Calculated properties

Pt2NiSi3 [R3m], -1% biaxial strain in the (11-20) plane by GGA-PBEsol => atomic volume 15.1 Å3/atom
Ga4Al2PSb5 [No. 156] by HSEsol => computed smallest valence-to-conduction band gap at the same k-point 0.403 eV
ordered Sr0.5Ca0.5MgAg2 [No. 25], +1.2% biaxial strain in the (010) plane by HSE => electronic density of states near the Fermi level (within about 0.2 eV) 0.399 states/eV per atom
cobalt metaphosphate [No. 162], on the lattice of CoAs2O6 by LAK => highest spin moment of any atom 2.771 Bohr magnetons